Task: estimate the evGW@r²SCAN result for hexagonal CsRbNaAs (P6₃mc).
Answer: calculated VBM–CBM gap 0.9 eV

Q: What does HSE06 hybrid DFT give for a (001)-oriented film of Co₂Ag₂Cu (about 11 Å thick, orientation given in the ordered crystal's axes, with nickel in place of the outermost silver)?
A: The calculated VBM–CBM gap is 0.0 eV.

Task: estimate the DFT (PBEsol) result for tetragonal MnNi₂Ga₃ (1 1 0) (P4/mmm) (film 3.9 angstroms in thickness).
Answer: calculated VBM–CBM gap 0.0 eV

Q: What does DFT-LDA give for a (001)-oriented film of calcium ruthenium trioxide (CaRuO₃) (roughly 8 angstroms thick)?
A: The calculated VBM–CBM gap is 0.0 eV.

When bulk TaPt (phase not stated) is measured, the band gap is 0 eV (a metal, no gap).
Q: What does DFT-LDA give for tetragonal TaPt (1 1 0) (P4/nmm) (film 11.8 angstroms in thickness)?
A: The calculated VBM–CBM gap is 0.0 eV.

In the lab, NbRh (L1_0, P4/mmm) shows a band gap of 0 eV (a metal, no gap).
Q: What does HISS give for orthorhombic NbRh (Pmma)?
A: The calculated VBM–CBM gap is 0.0 eV.

Task: estimate the HSE06 hybrid DFT result for cubic Ba₂CaSeO₆ (1 1 0) (Fm3̄m) (film 11.5 angstroms in thickness).
Answer: calculated VBM–CBM gap 3.4 eV

Task: estimate the DFT (PBEsol) result for tetragonal Tl₂HgGeTe₄ (1 0 0) (I4̄2m) (film 12.5 angstroms in thickness).
Answer: calculated VBM–CBM gap 0.2 eV

Q: What does DFT-LDA give for tetragonal Al₃PAs₂ (1 0 0) (I4̄m2) (film 6.0 angstroms in thickness)?
A: The calculated VBM–CBM gap is 0.3 eV.

Task: estimate the HSE06 hybrid DFT result for a (010)-oriented film of Ta₂NbAsP₂ (~15 Å slab cut parallel to {10-10} of the hexagonal parent structure, with W occupying the outermost Ta sites).
Answer: calculated VBM–CBM gap 0.0 eV

Q: What does HSE06 hybrid DFT give for a (101̄0)-oriented film of IrPt₂ (t_film ≈ 12 Å, surface ∥ parent {211}_cubic, outermost Pt → Ni)?
A: The calculated VBM–CBM gap is 0.0 eV.

Task: estimate the HSE06 hybrid DFT result for tetragonal Sc₄PdIn₃ (1 1 0) (P4/mmm) (film 11.6 angstroms in thickness).
Answer: calculated VBM–CBM gap 0.0 eV

Q: What does HSE06 hybrid DFT give for tetragonal In₂SnSe (1 1 0) (I4̄2d) (film 9.0 angstroms in thickness)?
A: The calculated VBM–CBM gap is 1.1 eV.

Q: What does HSE06 hybrid DFT give for the (11-20) surface of PtAu3 (P-6m2) (5.6 Å film)?
A: The calculated VBM–CBM gap is 0.0 eV.

Task: estimate the DFT (PBEsol) result for monoclinic Au₂CuSn₄ (0 0 1) (C2/m) (film 11.7 angstroms in thickness).
Answer: calculated VBM–CBM gap 0.0 eV

Task: estimate the HSE12 result for orthorhombic Al₅NP₃As (0 1 0) (Imm2) (film 3.8 angstroms in thickness).
Answer: calculated VBM–CBM gap 2.6 eV

Q: What does HSE03 give for orthorhombic Hf₂Nb₂CN₂ (1 0 0) (Imm2) (film 6.6 angstroms in thickness)?
A: The calculated VBM–CBM gap is 0.0 eV.

Task: estimate the DFT (PBEsol) result for La7LuSi8O28 (P1) (remark: doubtful: two programs disagree under PBEsol).
Answer: calculated VBM–CBM gap 4.5 eV

Q: What does HSEsol give for rhombohedral AuSn₂Sb (112̄0) (R3m) (film 4.1 angstroms in thickness)?
A: The calculated VBM–CBM gap is 0.0 eV.

Task: estimate the HSE06 hybrid DFT result for Ti2Ru (Cmcm).
Answer: calculated VBM–CBM gap 0.0 eV

Q: What does HSEsol give for a two-dimensional crystal of triclinic HgHI (P1) (2-layer slab)?
A: The calculated VBM–CBM gap is 2.4 eV.

Task: estimate the HSE06 hybrid DFT result for cubic RhSbS (0 0 1) (P2₁3) (film 9.0 angstroms in thickness).
Answer: calculated VBM–CBM gap 0.6 eV

Q: What does HSE06 hybrid DFT give for hexagonal Y₂Fe₃Al (101̄0) (P6₃/mmc) (film 8.9 angstroms in thickness)?
A: The calculated VBM–CBM gap is 0.0 eV.

Q: What does HSEsol give for ZrRh8Sb2 (Immm)?
A: The calculated VBM–CBM gap is 0.0 eV.

Q: What does r2SCAN meta-GGA give for monoclinic SrCa₃Pd₄Cu₂Ge₆ (Cm)?
A: The calculated VBM–CBM gap is 0.0 eV.

Q: What does GLLB-SC give for monoclinic Tl₄CdHgSe₄ (P2/m)?
A: The calculated VBM–CBM gap is 1.3 eV.

Task: estimate the HSE06 hybrid DFT result for rhombohedral IrRh₂Pt (R3̄m).
Answer: calculated VBM–CBM gap 0.0 eV

Task: estimate the HSE06 hybrid DFT result for tetragonal Y₂Zn₂Al (P4/mbm).
Answer: calculated VBM–CBM gap 0.0 eV

Q: What does HSE06 hybrid DFT give for cubic PtZnIn (1 1 0) (F4̄3m) (film 10.9 angstroms in thickness)?
A: The calculated VBM–CBM gap is 0.0 eV.

Task: estimate the HSE06 hybrid DFT result for hexagonal MnPtGe (P6̄m2).
Answer: calculated VBM–CBM gap 0.0 eV

Task: estimate the BEEF-vdW result for orthorhombic CaNi₃Cu₂ (Cmmm).
Answer: calculated VBM–CBM gap 0.0 eV

Q: What does DFT-LDA give for monoclinic ordered In₀.₅Ga₀.₅S (0 1 0) (C2/c) (film 11.9 angstroms in thickness)?
A: The calculated VBM–CBM gap is 0.5 eV.